{"compound": "gas-phase reaction cyclo[CH2CHCHCH2CHCHCHCH] → cyclo[CHCHCHCHCHCHCHCH] + H2", "method": "transition-state theory on r2SCAN-D4//PBE0-D3(BJ) with Lindemann falloff", "remark": "the same calculation in ωB97M-V missed its lab check on main-group rates", "log10 of the pressure-dependent rate constant in s⁻¹ at 300 °C and 100 Pa of N2": -10.8}
{"compound": "the reaction Cu(P(CH3)3)(Cp)* → Cu(Cp)* + P(CH3)3* on Al-terminated θ-CuAl2(001)", "method": "r2SCAN+rVV10//rev-vdW-DF2", "remark": "this method puts whole depositions too far uphill", "reaction energy relative to isolated adsorbed species, without coadsorbate interactions [eV]": -0.61}
{"compound": "dangling bond of O3≡Si• type near the SiO2/Si0.75Ge0.25(001) interface (Si0.75Ge0.25 strained to Si)", "system": "3.6 Å into the amorphous SiO2 from interface 2, total charge +1, reaction: Si-H + H on an anion → bare Si + H2", "method": "HSE06", "remark": "one path at one site in one model; this method missed its lab check", "activation barrier in the forward direction [eV]": 0.75, "energy of the transition state relative to the final state [eV]": 0.34, "ΔE_rxn [eV]": 0.42}
{"compound": "gaseous TeH(vinyl)", "system": "name: hydrido(vinyl)tellurium", "method": "ωB97X-D3(BJ)", "distance between the central Te atom and a coordinating H atom [Å]": 1.651, "distance between the central Te atom and a coordinating C atom [Å]": 2.092, "angle between the Te–C and Te–H bonds [degrees]": 94}
{"compound": "bare GaN(11-20) surface", "system": "reaction Sc (adatom) + Ga (top layer) → Sc (top layer) + Ga (adatom) (an adatom's exchange into the top layer), 1.14 nm² surface cell", "method": "transition-state theory on RPBE//r2SCAN+rVV10", "remark": "not checked against measurements", "log10 of the rate coefficient in s⁻¹ for the barrier crossing out of an intermediate at 700 °C": 12.2, "log10 of the rate coefficient in s⁻¹ for the barrier crossing out of an intermediate at 900 °C": 12.3, "log10 of the rate coefficient in s⁻¹ for the barrier crossing out of an intermediate at 1100 °C": 12.3}
{"compound": "aqueous-phase equilibrium with reactants [Ag(H2O)5]⁺ + C2H8N2 and products [Ag(C2H8N2)(H2O)2]⁺ + 3 H2O", "system": "ligand, in any protonation state: ethylenediamine", "method": "DLPNO-CCSD(T)/CBS//B3LYP-D4 plus ωB97M-V/SMD solvation with no outer waters", "remark": "the same calculation in ωB97M-V/SMD missed its lab check; the method's mean absolute error on like measurements is 9.5 log units; a structure keeps a stray imaginary mode", "log stability constant (log₁₀ K) at 25 °C": 10.5}
{"compound": "HF2⁻ attack on a Si(OSiH3)(OH)2-OH cluster representing SiO2 with Si–O bond rupture in aqueous medium", "system": "explicit solvation by 3 further H2O, 1 mol dm⁻³ etchant, by an associative mechanism", "method": "ωB97M-V/SMD//B3LYP-D4", "remark": "this method missed its lab check", "electronic energy of the exit-channel complex relative to the separated-reactant asymptote [kJ/mol]": -69.4}
{"compound": "amorphous InGaZnO4 of low density (5.24 g/cm³)", "system": "Ga atom (bonded to 4 O at 1.85 to 1.88 Å), defect-free, quenched sample 8", "method": "r2SCAN", "remark": "such values missed their lab check; a learned potential made the glass", "⁷¹Ga quadrupole coupling C_Q (eQV_zz/h) [MHz]": -6.8, "EFG tensor asymmetry": 0.14}
{"compound": "(10-10)-oriented GaN with one Ga–NH2 bond per surface Ga and one N–H bond per surface N", "system": "etch step *NH + HCl(g) → Cl (on 1 Ga) + *NH-H (HCl splitting its H-Cl bond), 0.99 nm² surface cell", "method": "r2SCAN+rVV10", "HOMO level of the slab before the etch step (E_vac = 0) [eV]": -5.09, "slab conduction band minimum (CBM) including surface states, relative to vacuum, before reaction [eV]": -2.53, "outward supercell dipole with surface-bound products minus that of the starting surface [e Å]": -0.31}
{"compound": "amorphous mixed oxide of indium, gallium and zinc in the atomic proportions 2:1:2", "system": "O atom (bonded to 2 In and 1 Ga; to 2 In, 1 Ga and 1 Zn without the defect; 3.73 Å from the defect) at interstitial H (charge -1; as H on metal; nearest metals Zn at 1.8 Å, In at 1.8 Å, Zn at 3.0 Å, Ga at 3.0 Å and In at 3.0 Å)", "method": "r2SCAN", "remark": "not checked against measurements; a learned potential made the glass; usually not the lowest form at this charge; includes a lasting rearrangement of the glass; without the cell's charged background, about 0.2 eV higher per unit of positive charge; with the core hole its sign may differ", "initial-state contribution to the O 1s binding energy shift from the average over O atoms in the defect-free film [eV]": -0.54, "initial-state O 1s core-level shift (CLS) from the same atom's binding energy in the pristine structure [eV]": 0.14}
{"compound": "S/Cu(111) with 9.1 S atoms nm⁻² adsorbed on the originally clean surface", "system": "0.66 nm² surface cell", "method": "r2SCAN+rVV10", "remark": "a rebuilt layer, which a real surface needn't reach; from a provisional projection", "bond-averaged S-Cu ICOHP for added S atoms with Cu coordination number 7 [eV]": -1.24, "mean ICOBI per S–Cu bond, added S with 7 Cu neighbors": 0.16}
{"compound": "freestanding HfO2 membrane with (101) faces and 8 cation layers, derived from the polar oIII polymorph (Pca2_1)", "system": "polar axis along c, 1 NH3 adsorbed on each surface per 36 Å² cell", "method": "r2SCAN+rVV10", "remark": "not checked against measurements; it may have no barrier to the lower form; only metastable", "effective CN in cation plane 1, counted from the surface toward which the polarization points": 5.9, "effective CN in cation plane 2, counted from the surface toward which the polarization points": 6.4, "effective CN in cation plane 3, counted from the surface toward which the polarization points": 6.7, "effective CN in cation plane 4, counted from the surface toward which the polarization points": 6.6, "effective CN in cation plane 5, counted from the surface toward which the polarization points": 6.4, "effective CN in cation plane 6, counted from the surface toward which the polarization points": 6.5}
{"compound": "α-cristobalite SiO2(101) with 4.9 single silanols per nm²", "system": "etch step (*O)2(*S)SiF + HF(g) + HF(g) → (*O)(*S)SiF2 + *OH + HF(g) (HF breaking the Si-O back bond, with a second HF as the proton's relay; S in place of one of the site's O neighbours), 1.63 nm² cell", "method": "HSE06-D3(BJ)//r2SCAN+rVV10", "remark": "not checked against measurements", "E_ads of both molecules together before reaction (negative if bound) [eV]": -1.24, "net reaction energy including product desorption, relative to the separated reactants [eV]": 0.24, "ΔE_rxn (separated reactants → separated products, most favourable site found) [eV]": -0.22, "energy of the adsorbed product state with respect to the separated reactants [eV]": -0.35}
{"compound": "amorphous mixed oxide of indium, gallium and zinc in the atomic proportions 2:1:1", "system": "O atom (bonded to 3 In; 3.81 Å from the defect) at an O vacancy holding one H (charge -1; as H on metal; the missing O was bonded to 3 In and 1 Zn; nearest metals In at 2.0 Å, In at 2.1 Å, Zn at 2.3 Å, In at 2.5 Å and Zn at 3.3 Å)", "method": "LAK on r2SCAN geometries", "remark": "such values missed their lab check; a learned potential made the glass; it may ionize in a larger cell; metals trap two of the electrons, and in HSE06 such forms are almost never as stable as charge +1; includes a lasting rearrangement of the glass", "electric quadrupole coupling constant C_Q of the O-17 nucleus [MHz]": 3.41}
{"compound": "gaseous ZrCl2(NH2)⁺", "system": "singlet, cation of: amidodichlorozirconium", "method": "ωB97X-D3(BJ)", "Hirshfeld charge q(Zr) [e]": 1.08, "Hirshfeld (stockholder) charge of each Cl atom [e]": -0.06, "Hirshfeld partial charge on the amido ligand [e]": 0.03}
{"compound": "Mo((CH3)3CN)2(N(CH3)2)2(NH2) adsorbed on Mo/N-terminated β-Mo2N(001)", "method": "rev-vdW-DF2", "d_max(C-N) within the adsorbate [Å]": 1.48, "C–H bond length in the adsorbate [Å]": 1.15}
{"compound": "an O vacancy near the interface of SiO2 on 4H-SiC(11-20)", "system": "4.9 Å into the amorphous SiO2 from interface 1, at a site bonded to 2 Si", "method": "HSE06", "remark": "one site in one model; not converged with the cell's size; this method missed its lab check", "spacing of the (q/q−1) and (q+1/q) charge transition levels, U_eff = ε(q/q−1) − ε(q+1/q), at q = +1 [eV]": -1.66}
{"compound": "bare C54 TiSi2(001) surface", "system": "reaction C4H10O3P* → C4H9* + HO3P* at a full inhibitor layer of butylphosphonic acid (bound by BuPO3H2 → PC4H10O3* + H*; 3.8 per nm²), 1.57 nm² supercell", "method": "transition-state theory on r2SCAN+rVV10", "remark": "this method missed its lab check on layers' densities and losses; faster ways of decomposing weren't searched; the product can fall back, so it assumes a further step that takes 1 s; the products may lie far above their lowest places; the slab has a lower form; with estimated vibrations", "log10 of the net rate per site in s⁻¹ at 150 °C, ignoring competing reactions": -28.9, "log10 of the net rate per site in s⁻¹ at 250 °C, ignoring competing reactions": -23.3, "log10 of the net rate per site in s⁻¹ at 350 °C, ignoring competing reactions": -19.6, "log10 of the net rate per site in s⁻¹ at 450 °C, ignoring competing reactions": -16.9}
{"compound": "acetic acid-induced Al–O scission in Al(OH)2(H2O)-OAl(OH)2(H2O) (a cluster mimicking Al2O3) in aqueous medium", "system": "explicit solvation by 3 further H2O, 1 mol dm⁻³ etchant, mechanism in which the metal first coordinates the new ligand", "method": "ωB97M-V/SMD//B3LYP-D4", "remark": "this method missed its lab check; the metal has fewer neighbors than in many solids, so may react far more easily than its film; the metal may hold too few waters; ωB97M-V's barriers on metals are below measured ones; forms with a further bridge, which can be much lower, were left out", "gas-phase electronic contribution to ΔG‡ at 25 °C [kJ/mol]": 51.7, "continuum solvation contribution to ΔG‡ at 25 °C [kJ/mol]": 8.5, "zero-point correction to the Gibbs free energy barrier at 25 °C [kJ/mol]": -6.4, "thermal enthalpy part of the Gibbs energy barrier at 25 °C [kJ/mol]": -1.4, "−TΔS contribution to ΔG‡ at 25 °C [kJ/mol]": 2.2}
{"compound": "the gas-phase ion-pair formation e⁻ + WF2Cl4 → WFCl4⁺ + F⁻ + e⁻", "method": "r2SCAN-D4//ωB97X-D3(BJ)", "remark": "not checked against measurements", "thermodynamic threshold energy at 0 K [eV]": 9.39}
{"compound": "reaction N2H4* → 2 NH2* on Ir(111) precovered with 1.2 (MeCp) per nm²", "system": "surface cell area 1.61 nm²", "method": "optB88-vdW//rev-vdW-DF2", "remark": "the same calculation in rev-vdW-DF2 missed its lab check on clean surfaces' barriers", "activation energy from the adsorbed reactant [eV]": 0.30, "activation barrier for the back reaction starting from separately adsorbed products [eV]": 1.39}
{"compound": "amorphous mixed oxide of indium, gallium and zinc in the atomic proportions 1:1:4", "system": "H atom (neighbours Zn at 1.67 Å (which has 4 O), Zn at 1.79 Å (4 O), Zn at 2.04 Å (4 O); nearest O at 2.36 and 2.39 Å) at an O vacancy holding one H (charge -1; as H on metal; the missing O was bonded to 1 In and 3 Zn; nearest metals Ga at 1.5 Å, In at 1.8 Å, Zn at 2.5 Å, Zn at 2.6 Å and Zn at 3.3 Å)", "method": "r2SCAN", "remark": "such values missed their lab check, which had only other elements; a learned potential made the glass; metals trap two of the electrons, and in HSE06 such forms are almost never as stable as charge +1", "²H quadrupole coupling C_Q (eQV_zz/h) [MHz]": 0.052, "EFG tensor asymmetry": 0.34}
{"compound": "the reactant complex of the gas-phase abstraction Ru(C6H6)(chd) + NH2 → Ru(cyclo[CH2CHCHCHCHCH])(C6H6) + NH3", "system": "doublet; chd: 1,3-cyclohexadiene", "method": "ωB97X-D3(BJ)", "C-H bond length (bond that breaks during the reaction) [Å]": 1.10, "carbon-hydrogen bond order from Mayer analysis for the bond that the reaction breaks": 0.94, "N–H distance (bond formed in the reaction) [Å]": 5.40, "Mayer bond order of the N–H bond formed in the reaction": 0.00}
{"compound": "a 2-atom Rh cluster on bare RuAl(110)", "system": "unreacted with the surface", "method": "RPBE", "remark": "the same calculation in r2SCAN+rVV10 missed its lab check", "energy of the heaped or upright form less the flat-lying form [eV]": 2.70}
{"compound": "amorphous Ga-Zn mixed oxide with a molar Ga-to-Zn ratio of 2:1", "system": "Ga atom (neighbours O at 1.80, 1.82, 1.87 and 1.91 Å; nearest metal Ga at 3.20 Å; 4.25 Å from the defect) at an O vacancy (charge +1; the missing O was bonded to 2 Ga and 1 Zn; nearest metals Zn at 1.9 Å, Ga at 1.9 Å, Ga at 2.5 Å, Ga at 3.1 Å and Ga at 3.2 Å)", "method": "LAK on r2SCAN geometries", "remark": "a learned potential made the glass; this form is never the stable one in HSE06", "local s spin magnetization inside the PAW sphere [electrons]": 0.003, "np↑ − np↓ within the atomic PAW sphere [electrons]": 0.004, "d component of the site-projected spin magnetisation (PAW sphere) [electrons]": 0.001}
{"compound": "the reaction CNH* → CN* + H* on Si-terminated tetragonal MoSi2(112)", "method": "optB88-vdW//rev-vdW-DF2", "remark": "not checked against measurements", "reaction energy relative to isolated adsorbed species, without coadsorbate interactions [eV]": -0.27}
{"compound": "a-Al2O3 slab with 7.2 surface OH per nm²", "system": "reaction O-[C3H9Si]* + AlMe2(OiPr) → O-AlMe(OiPr)* + [C3H9Si]Me (AlMe2(OiPr) = isopropoxodimethylaluminium) at a full inhibitor layer of (dimethylamino)trimethylsilane (bound by SiMe3(NMe2) + H* → SiC3H9* + C2H7N; 2.7 per nm²), less one molecule per cell,, 1.11 nm² supercell", "method": "HSE06-D3(BJ)//r2SCAN+rVV10", "remark": "not checked against measurements; a higher saddle may lie on the way; one patch of a glass that a learned potential made; the slab has a lower form", "energy of the transition state with respect to the separated reactants [eV]": -0.44, "activation barrier from the adsorbed state [eV]": 1.97}
{"compound": "C at the Σ17 [001] (530) STGB in Mo (bcc)", "system": "at interstitial sites, 3.46 atoms nm⁻² of solute", "method": "PBEsol + Landauer transport", "remark": "the same calculation in r2SCAN missed its lab check on pure metals' clean boundaries; the solute changed the boundary's structure; may not be converged", "additional specific resistance due to the solute [fΩ m²]": -0.015, "Sharvin-corrected specific resistance [fΩ m²]": 0.796, "⟨R⟩, average electron reflection probability [%]": 49.6, "ballistic Landauer conductance per unit area [×10¹⁵ S/m²]": 0.6231}
{"compound": "hexagonal Ni4LaB", "space_group": "P6/mmm", "system": "r2SCAN lattice parameters and atomic positions", "method": "LAK + Boltzmann transport with a constant mean free path", "remark": "not checked against measurements", "relative resistivity change in a transverse magnetic field (orbital effect, averaged over three axes, B times mean free path of 100 T nm) [%]": 2.2, "relative resistivity change in a transverse magnetic field (orbital effect, averaged over three axes, B times mean free path of 1000 T nm) [%]": 50, "three-axis-averaged longitudinal orbital magnetoresistance at Bλ = 100 T·nm [%]": 1.2, "three-axis-averaged longitudinal orbital magnetoresistance at Bλ = 1000 T·nm [%]": 31}
{"compound": "interstitial H in amorphous In-Ga oxide (In:Ga = 2:1)", "system": "180-atom sample no. 3", "method": "DD-PBE0", "remark": "a learned potential made the glass; not checked against measurements", "(+1/-1) transition level below the conduction band minimum (most stable site for each charge state, hydride only for charge -1) [eV]": -0.89, "E_CBM − ε(+1/-1), each charge state in its own ground-state site [eV]": -0.52}
{"compound": "amorphous mixed oxide of indium, gallium and zinc in the atomic proportions 2:2:1", "system": "Ga atom (bonded to 4 O at 1.80 to 1.84 Å), pristine, quenched model 4", "method": "HSE06 on r2SCAN geometries", "remark": "such values missed their lab check; a learned potential made the glass", "⁷¹Ga quadrupole coupling C_Q (eQV_zz/h) [MHz]": 13.9}
{"compound": "oxygen vacancy with incorporated hydrogen near the interface between amorphous Al2O3 and the amorphous InGa3Zn2O8 beneath it", "system": "at a depth of 0.4 Å in amorphous Al2O3 from interface 2", "method": "HISS", "remark": "one site in one model; includes a wider rearrangement of the stack; a lower structure may be missing; not checked against measurements", "binding energy with respect to atomic H (positive = exothermic binding) at EF = EC of amorphous InGa3Zn2O8 [eV]": 2.75}